crystal  space group  system  method  density of states within about 0.4 eV of the Fermi level [states/eV per atom]  spin polarisation near the Fermi level [%]  net spin moment of the cell [μB]  largest spin moment on one atom [μB]
Fe-Co-Pd-Ni compound Fe<sub>4</sub>CoPd<sub>2</sub>Ni  P4/mmm, tetragonal  neutral missing Fe atom (v<sub>Fe</sub>), 32-atom cell  DFT-PBEsol  0.972  -46.88  52.45  2.869